When CoY2B10 (Pbam, orthorhombic) is calculated with DFT (r2SCAN), the position of the lowest plasmon resonance is 19.48 eV and the energy width ΔE of the hyperbolic window is 0.00 eV.
When RhPtBa2N2 (Pmmm, orthorhombic) is calculated with DFT (r2SCAN), the position of the lowest plasmon resonance is 20.96 eV and the energy width ΔE of the hyperbolic window is 1.29 eV.
When Hf8C3N4 (C2/m) is calculated with DFT (r2SCAN), the position of the lowest plasmon resonance is 19.26 eV.
When ZnAu2Sr4 (R-3m, rhombohedral) is calculated with DFT (r2SCAN), the position of the lowest plasmon resonance is 3.99 eV and the width of the transparency window above the plasmon is 0.00 eV.
When WTaHf (Imma, orthorhombic) is calculated with DFT (r2SCAN), the position of the lowest plasmon resonance is 20.04 eV and the energy width ΔE of the hyperbolic window is 0.00 eV.
We ran DFT (r2SCAN) on Rh2CeSi (Cmcm, orthorhombic) and found that its position of the lowest plasmon resonance is 14.43 eV and its energy width ΔE of the hyperbolic window is 0.00 eV.
When Ir3YP (I4mm, tetragonal) is calculated with DFT (r2SCAN), the position of the lowest plasmon resonance is 17.20 eV.
We ran DFT (r2SCAN) on titanium diphosphide (Pnma, orthorhombic) and found that its position of the lowest plasmon resonance is 20.56 eV and its energy width ΔE of the hyperbolic window is 0.00 eV.
We ran DFT (r2SCAN) on PdCu5Al2 (Pbam) and found that its position of the lowest plasmon resonance is 16.65 eV and its energy width ΔE of the hyperbolic window is 0.00 eV.
When InBi2Te4 (R-3m, rhombohedral) is calculated with r2SCAN+rVV10, the position of the lowest plasmon resonance is 14.54 eV and the energy width ΔE of the hyperbolic window is 0.02 eV.
When AlAu4Mg2Ca (R-3m, rhombohedral) is calculated with DFT (r2SCAN), the position of the lowest plasmon resonance is 4.63 eV and the width of the transparency window above the plasmon is 0.00 eV.
When PtEuGe3 (I4mm, tetragonal) is calculated with DFT (r2SCAN), the position of the lowest plasmon resonance is 14.70 eV and the energy width ΔE of the hyperbolic window is 0.00 eV.
We ran DFT (r2SCAN) on Sn2Ti5N3 (R-3m, rhombohedral) and found that its position of the lowest plasmon resonance is 14.27 eV and its energy width ΔE of the hyperbolic window is 0.00 eV.
We ran r2SCAN+rVV10 on PdFrPo (C2/m, monoclinic) and found that its position of the lowest plasmon resonance is 15.12 eV and its energy width ΔE of the hyperbolic window is 0.71 eV.
We ran DFT (r2SCAN) on SnCoFe2 (F-43m, cubic) and found that its position of the lowest plasmon resonance is 15.22 eV.
When Ta4W (I4/m) is calculated with DFT (r2SCAN), the position of the lowest plasmon resonance is 20.61 eV and the energy width ΔE of the hyperbolic window is 0.00 eV.